Simulation summary

Compound  Symmetry  Case  Method  Remark  Result
Mo  Im-3m  cleavage through a sheet of interstitial H in the (100) plane, 2.52 H per nm² or 1 per 4 primitive cells of the plane, neutral cell, cut between atomic planes 1.58 Å apart  r2SCAN+rVV10 on r2SCAN geometries  r2SCAN probably overstates the clean faces' magnetism  relaxed ΔW_sep per H atom (bulk-to-surface E_seg, negative if embrittling) -1.41 eV; relative change in relaxed cleavage energy compared with the pristine crystal -7.6 %
transition state of boron in-diffusion at the (110) surface of copper  -  B at 1.8 at./nm², between its strongest binding sites on the surface and within 2.15 Å below it  rev-vdW-DF2  the saddle leads to a state with a displaced host atom  largest atomic displacement in the host lattice 1.01 Å; elastic energy of the host crystal 0.75 eV
amorphous mixed oxide of indium, gallium and zinc in the atomic proportions 2:1:3  -  O atom (bonded to 2 In, 1 Ga and 1 Zn; 3.63 Å from the defect) at interstitial H (charge +1; as a hydroxyl; nearest metals Ga at 2.4 Å, In at 2.5 Å, Zn at 2.6 Å, Zn at 2.7 Å and In at 3.2 Å)  HSE06 on r2SCAN geometries  such values missed their lab check; a learned potential made the glass; includes a lasting rearrangement of the glass  C_Q(¹⁷O) 2.46 MHz
conversion of [ReO3(OH)(H2O)] to [ReO3(C2H4NO2)(H2O)] in water with uptake of C2H5NO2 and release of H2O  -  ligand, in any protonation state: glycinate  PBE0-D3(BJ)/SMD//B3LYP-D4 with 12 explicit outer waters  not checked against measurements, and ωB97M-V/SMD's mean absolute error on binding constants is 2.5 log units; a species may have a lower form  log K value for the reaction at 25 °C 1.6
gas-phase reaction ZrCl3(OtBu) → ZrCl3(OH) + Me2C=CH2  -  -  ωB97M-V//PBE0-D3(BJ)  not checked against measurements  free energy change ΔG for the reaction at 500 K, 1 bar -12 kJ mol⁻¹
monoclinic Ga2O3  -  complex of a substitutional Be impurity at the Ga site and a substitutional S impurity at the O site, charge 0, spin 1/2, on the Ga site with 4 O at a mean 1.84 Å and the O site with 3 Ga at a mean 1.91 Å, about Cs symmetry, nucleus: Be with 3 O at 1.61 to 1.62 Å and 1 S at 2.17 Å, part of the defect, 2.17 Å from the atom with the most spin  r2SCAN on HSE06 geometries  this charge is never the stable one  ⁹Be Fermi contact parameter 2.26 MHz; ⁹Be anisotropic hyperfine parameter b (A∥ = a + 2b) -0.53 MHz; ⁹Be quadrupole coupling constant 1.32 MHz; integrated spin magnetization in the atom's Voronoi volume 0.003 electrons
vitreous WO3  -  reaction W-O + HF → W-F + H-O of one molecule with one W-O bond, minimum from a search over such bonds  r2SCAN on r2SCAN+rVV10 geometries  barely checked against measurements; a learned potential made the glass; its cells are open ones, with large voids; probably about 0.2 eV too low, to judge by coupled cluster on molecules; the search is unsure in glasses with a metal; the molecule may have easier ways to react; the attacked bond doesn't fully break; a higher saddle may lie on the way  barrier height ΔE‡ relative to the infinitely separated molecule and glass -0.39 eV
an extra Sn atom in amorphous Zr2Al2O7  -  charge +3, Fermi level at mid-gap, mean over cells' lowest sites  r2SCAN+rVV10 on r2SCAN geometries  not checked against measurements; a learned potential made the glass  incorporation energy with respect to bulk Sn 1.72 eV; solution energy relative to a free Sn atom -1.67 eV
H2O2 adsorbed on a bare In0.5Ga0.5As(110) slab  -  adsorbed without dissociation, 0.69/nm²  RPBE-D3//r2SCAN+rVV10  the same calculation in r2SCAN+rVV10 missed its lab check; the alloy is an ordered stand-in; at best metastable, as a reacted form is lower in r2SCAN+rVV10  adsorption energy E_ads (negative = exothermic) -0.65 eV
C  Fd-3m  Hf on C's site, charge -1, spin 1/2, about D2d symmetry, nucleus: Hf with 12 C at 1.92 to 2.60 Å, part of the defect and with the most spin  PBEsol on HSE06 geometries  hardly checked against measurements for such a metal; the orbital term is left out, and may be large; the isotropic part lacks core polarization  ¹⁷⁷Hf isotropic hyperfine parameter a_iso -3.78 MHz; axial part (A∥ − A_iso)/2 of the ¹⁷⁷Hf hyperfine tensor -7.74 MHz
HfO2(-111) (monoclinic, hydroxylated, terminal OH 2.3/nm², bridging OH 2.3/nm²)  -  band of the wag of CH2 bonded to two C (one mode per cell) at the reacting site after the step O-H* + Si(nPr)Cl3 → O-Si(nPr)Cl2* + HCl, cell area 1.3 nm²  PBEsol  not checked against measurements; the product may have lower forms  IR intensity per cell with the field normal to the surface 1.4 km/mol
borosilicate glass with 4 B per 15 Si and one extra Rh atom  -  0 charge state, average over supercells  r2SCAN  the glass is a bond-switching model  Bader net charge qB of Rh at the top of the migration barrier 0.10 e; M_tot (migration transition state) 1 μ_B; distance between Rh and the closest neighboring atom in the activated state of migration 2.39 Å; transition-state strain energy of the glass matrix for migration 0.57 eV
a-InZnO (In:Zn = 2:1)  -  In atom (bonded to 6 O; 2.75 Å from the defect) at interstitial H (charge +1; as a hydroxyl; nearest metals Zn at 2.4 Å, Zn at 2.5 Å, Zn at 2.5 Å, In at 2.8 Å and Zn at 2.9 Å)  r2SCAN  not checked against measurements; a learned potential made the glass; without the cell's charged background, about 0.2 eV higher per unit of positive charge; with the core hole its sign may differ  initial-state In 1s core-level binding energy shift relative to the In average in the defect-free film -0.16 eV; initial-state indium 1s core-electron binding energy minus that of the same atom without the defect 0.35 eV
Ni(PF3)3 adsorbed on the Al-terminated Ni2Al3(10-11) surface  -  -  optB88-vdW//rev-vdW-DF2  the same calculation in rev-vdW-DF2 missed its lab check; some starts fell apart, so it may be short-lived  formation energy relative to Ni(s), HF(g), PH3(g) and H2(g) -7.68 eV
monolayer H-terminated Si(111) (one H per top Si atom) after adsorbing 5.2 HF molecules per nm²  -  removal of one surface atom as SiF2(g), 1.15 nm² surface cell  RPBE//r2SCAN+rVV10  not checked against measurements; a rebuilt layer, which a real surface needn't reach; an upper bound  lowest removal energy found among the sites, with any ligands supplied by the surface 1.35 eV
reconstructed variant of F-bearing amorphous Al2O3  -  one impact of a neutral 5 eV H atom, perpendicular impact on a slab at 0 K, lateral offsets of 1.32 Å from F lying 0.7 Å above the uppermost host atom and 1.45 Å from Al lying 0.5 Å below it, depth positive below that atom  r2SCAN molecular dynamics  one trajectory, not a mean; a learned potential made the glass  ΔE_pot(t = 13.6 fs) 2.31 eV; ΔE_pot(t = 14.8 fs) 2.61 eV; ΔE_pot(t = 19.1 fs) 0.91 eV; ΔE_pot(t = 23.7 fs) 0.88 eV; ΔE_pot(t = 32.5 fs) 0.97 eV; ΔE_pot(t = 37.2 fs) 0.60 eV
a-InZnO (In:Zn = 1:5)  -  O atom (bonded to 4 Zn; 3.33 Å from the defect) (the higher in shift of 2 such) at an O vacancy (charge 0; the missing O was bonded to 1 In and 3 Zn; nearest metals Zn at 1.7 Å, Zn at 1.7 Å, Zn at 1.7 Å, In at 2.5 Å and In at 3.4 Å)  r2SCAN  not checked against measurements; a learned potential made the glass; with the core hole its sign may differ  initial-state O 1s core-level binding energy shift relative to the O average in the defect-free film 0.48 eV; initial-state oxygen 1s core-electron binding energy minus that of the same atom without the defect 0.06 eV
Zn and Ti co-doped wurtzite Al0.75Sc0.25N (8.33% and 8.33% of cation sites, respectively)  -  cell relaxed to zero stress, single Al28Sc12Ti4Zn4N48 SQS, all units switched together via the layered hexagonal phase  HSE06 on r2SCAN+rVV10 geometries  -  calculated bandgap (at the transition state) 2.29 eV
HfB2  P6/mmm, no. 191  N diffusing interstitially  r2SCAN  not checked against measurements; a lower path may have been missed  classical (001) in-plane migration barrier (no ZPE) 1.23 eV; ZPE-corrected diffusion barrier in the (001) plane 1.22 eV
amorphous In-Ga-Zn oxide (In:Ga:Zn = 1:3:6)  -  Zn atom (bonded to 4 O; 3.31 Å from the defect) at interstitial H (charge -1; as H on metal; nearest metals Zn at 1.6 Å, Zn at 1.9 Å, Zn at 2.7 Å, Ga at 2.9 Å and Zn at 3.3 Å)  HSE06 on r2SCAN geometries  such values missed their lab check; a learned potential made the glass; usually not the lowest form at this charge; includes a lasting rearrangement of the glass  QCC C_Q for Zn-67 42.1 MHz
AlN  -  substitutional vanadium impurity at the Al site, charge 0, spin 1, about C3v symmetry, nucleus: Al with 4 N at 1.88 to 1.90 Å, 3.12 Å from the atom with the most spin, mean of 3 alike  HSE06  the isotropic part lacks core polarization  smallest-magnitude principal component of A(²⁷Al) 3.31 MHz; aluminum-27 A-tensor principal value ranked second by magnitude 3.68 MHz; principal ²⁷Al hyperfine coupling of largest magnitude 5.34 MHz
SiF(CH3)2(ads) → SiFCH3(ads) + CH3(ads) on Pt(111)  -  -  RPBE//rev-vdW-DF2  -  reaction barrier measured from the adsorbed reactant 0.60 eV
Q³ α-cristobalite SiO2(101) surface (4.9 SiOH nm⁻²)  -  band of the antisymmetric C-H stretch of CH3 bonded to N (the lower in wavenumber of 2 such; 3 modes per cell) at the reacting site after the step O-SiMe3* + Sn(NMe2)4 → O-Sn(NMe2)3* + SiMe3(NMe2) (earlier: SiMe3(NMe2) binds at O-H and loses NMe2 as HNMe2), cell area 1.6 nm²  r2SCAN+rVV10  such values missed their lab check in r2SCAN+rVV10; the product may have lower forms  harmonic frequency ω of the band's lowest-frequency mode 3024 cm-1; highest harmonic frequency in the band 3058 cm-1; harmonic infrared absorption frequency for surface-normal polarisation 3029 cm-1; harmonic frequency for in-plane polarization 3035 cm-1
bare C54-TiSi2(001)  -  Si atom (bonded to 2 Cl, and to 2 Si and 2 Ti of the surface) of intact adsorbed SiCl2, coverage 0.64 per nm²  r2SCAN+rVV10  the thin slab distorts; the surface is metastable, as it has a lower form; at best metastable, as a reacted form is lower  Si–Cl bond length 2.15 Å; d(Si_ads–Si_surf) 2.24 Å; silicon–titanium bond distance to the surface 2.84 Å; perpendicular height above the outermost heavy atom of the adsorbate-free substrate 1.5 Å
added oxygen atom in amorphous Ni50Zr50  -  single cell, most stable site, Zr neighbors at 2.25, 2.26, 2.27, 2.34, 2.34, 2.39 Å, ZPE not included  r2SCAN  not checked against measurements; a site's energy may be too low, if the glass itself settled; a most stable site has a host atom moved to another place, and a lower one may have been missed; a learned potential made the glass  absorption energy per atom at the most stable site relative to triplet-state O2 gas -5.33 eV
gaseous MgCp(NEt2)  -  name: (cyclopentadienyl)(diethylamido)magnesium  binary-encounter-Bethe (BEB) theory on G0W0 levels//ωB97X-D3(BJ)  this method missed its lab check  peak electron-impact TICS 29.7 Å²
gas-phase addition MoO2Cl2 + SiH3N(CH3)2 → MoO(N(CH3)2)(SiH3O)Cl2  -  -  r2SCAN-D4//ωB97X-D3(BJ)  not checked against measurements  Δ‡H at 298 K (singlet PES, referenced to separated reactants) 3.3 kJ mol⁻¹
InP  F-43m  interstitial He at the coherent twin boundary on (111), a rotation twin, charge 0, relative to its lowest site in the bulk  PBEsol on rescaled r2SCAN geometries (VASP)  not checked against measurements  E_site (0.1 Å from the fault midplane toward the anion face, neighbors: 3 In + 3 P) -0.168 eV
wurtzite GaN  P63mc  P on N's site next to Sc on Ga's site, net spin 1 μB at charge +1 and 0 μB at charge 0  DD-r2SCAN + one-dimensional multiphonon theory with HSE06 coupling  the pair isn't bound at some charges; from an extrapolated curve; such values missed their lab check badly, and real capture can be far faster  σp (direct multiphonon, 300 K, q = 0) 2.9e-16 cm²
ClF3 adsorbed on bare Cu2O(111)  -  coverage 0.81 per nm², reacted: split into Cl (on Cu) and 3 × F (on Cu), 3 Cl-F bonds opened  r2SCAN+rVV10  the gap nearly closes, so it's sensitive to the cell and method; distant slab atoms move, so it may depend on the cell's size; the surface is metastable, as it has a lower form  nonlocal vdW term of the adsorption energy -0.28 eV
product complex of the gas-phase ligand exchange Rh(hfac)(CO)2 + AlH(CH3)2 → RhH(CO)2 + Al(hfac)(CH3)2  -  singlet; hfac: hexafluoroacetylacetonate  PBE0-D3(BJ)//ωB97X-D3(BJ)  not checked against measurements  ΔH(298 K) relative to separated reactants -215.9 kJ mol⁻¹
B-Nb2O5  -  substitutional Cu impurity at the Nb site  r2SCAN with HSE06 band edges  less sure for a partly filled d or f shell; the host's gap is unsure; this method missed its lab check  (3-/4-) transition level above the valence band 3.55 eV; (3-/4-) transition level below the conduction band 0.51 eV